Computed values

With transition-state theory on rev-vdW-DF2//r2SCAN+rVV10, we obtain for the reaction W(CO)6 → W(CO)5* + CO* (dissociative adsorption) on clean Au(111) (in-plane supercell area 1.16 nm²) (remark: r2SCAN+rVV10 missed its lab check on barriers; a barrierless path may exist) a log10 of the number of barrier crossings per second per free site from the gas at 1 Torr, 100 °C of -7.3, a log10 of the number of barrier crossings per second per free site from the gas at 1 Torr, 200 °C of -5.7, a log10 of the number of barrier crossings per second per free site from the gas at 1 Torr, 300 °C of -4.6, a log10 of the number of barrier crossings per second per free site from the gas at 1 Torr, 400 °C of -3.9, a log10 k (s⁻¹) for barrier crossing from the adsorbed state, 100 °C of 1.1 and a log10 k (s⁻¹) for barrier crossing from the adsorbed state, 200 °C of 3.4.
With hybrid DFT (HSE06), we obtain for the hydrogen interstitial adjacent to oxygen at the carbon position in 4H-SiC (hexagonal C site, spin moment 0 μB in charge state +3 and 1 μB in charge state +2) (remark: one charge is never the lowest (negative U); the pair isn't bound at some charges; other motions may carry the capture; the carrier moves to other atoms on the way, and a lower barrier may exist; one vibration describes it poorly; such barriers missed their lab check, and real ones can be far lower) an electron capture barrier from Marcus theory (initial charge state +3) of 0.25 eV.
With HSE06 on r2SCAN geometries, we obtain for Ti-doped 4H-SiC (P6₃mc, 3.0×10²¹ cm⁻³, 6.25% of C sites substituted) (ordered array of neutral impurities on quasi-cubic (k) sites, 4 nearest-neighbor Si, pure host's r2SCAN lattice, local symmetry C1h, spin-orbit coupling neglected) (remark: not checked against measurements; the structure may be peculiar to so small a cell; the conduction band edge is ill-defined) a doping-induced shift of the fourth-lowest split conduction-band-edge level of 0.720 eV, a percentage spectral weight of the fourth-lowest split CBM level of 7 %, a shift on doping of the fifth-lowest level into which the conduction band edge splits of 0.806 eV and a spectral weight of the fifth-lowest level into which the conduction band edge splits of 8 %.
With r2SCAN+rVV10//rev-vdW-DF2, we obtain for NiCl2(ads) on (Ni,Si)-terminated NiSi(111) with preadsorbed Ni (7.8 nm⁻²) (slab cell with a surface area of 1.16 nm²) (remark: the same calculation in rev-vdW-DF2 missed its lab check on clean surfaces; it may split as it lands) an adsorbate binding energy (negative = attractive) of -4.39 eV.
With HSE06 at r2SCAN's lattice, we obtain for oxygen at the arsenic position adjacent to copper at the gallium position in zinc-blende GaAs (F-43m, no. 216) (charge -1, C3v symmetry, local vibrational mode: the only one, 2-fold degenerate) a harmonic wavenumber for a supercell of 64 lattice sites with single-k-point sampling of 403 cm-1.
With r2SCAN+rVV10 on rescaled r2SCAN geometries, we obtain for the sulfur interstitial in Ni3Al (Pm-3m, no. 221) (1 bar S2 atmosphere, in the absence of compound formation) (remark: not checked against measurements; run without spin, though r2SCAN would give the crystal moments) a log10 of the sulfur solubility (atoms per host atom) at 100 °C of -13.8, a log10 of the sulfur solubility (atoms per host atom) at 400 °C of -10.4 and a log10 of the sulfur solubility (atoms per host atom) at 800 °C of -8.7.
With ωB97X-D3(BJ), we obtain for the abstraction transition state of Zn(C2H5)2(g) + O(g) → Zn(CH3CH)(C2H5)(g) + OH(g) (S = 1 pathway) a C-H distance (breaking bond) of 1.29 Å, a Mayer bond index of the breaking C···H bond of 0.53, an interatomic distance R(O-H) of the incipient bond of 1.21 Å and a Mayer bond order between the bond-forming O and H atoms of 0.46.
With hybrid DFT (HSE06), we obtain for near-interface V_Si in a SiO2/Si0.5Ge0.5(001) stack (Si0.5Ge0.5 strained to Si) (4.9 Å from interface 1 on the Si0.5Ge0.5 side, at a site with 2 Ge and 2 Si nearest neighbours) (remark: one site in one model; a broken-symmetry spin state) a net spin moment of the cell at charge 0 of 0.00 μB, a closest Si···Ge approach across the vacancy at charge state 0 of 2.87 Å and a Hirshfeld spin population of the most spin-polarized atom, Ge, charge state 0 of -0.45 μB.